Calculated properties

Calculations on the O–P complex (O_P–P_In) in zinc blende InP (charge state +1) with r²SCAN (remark: such values missed their lab check, which had only other elements; one k-point can split like atoms by about 0.3 eV) yield an initial-state chemical shift of the phosphorus 2p binding energy for one atom 1.7 Å from the centre of the defect, referenced to the perfect lattice of 1.80 eV, an In 3d binding-energy shift from the defect-free crystal in the initial-state approximation (average of 3 atoms 2.9 Å from the defect center) of 0.48 eV, a P 2p binding-energy shift from the defect-free crystal in the initial-state approximation (average of 3 atoms 3.3 Å from the defect center) of 0.88 eV, an In 3d binding-energy shift from the defect-free crystal in the initial-state approximation (average of 5 atoms 4.3 Å from the defect center) of 0.40 eV and a P 2p binding-energy shift from the defect-free crystal in the initial-state approximation (average of 3 atoms 5.0 Å from the defect center) of 0.10 eV.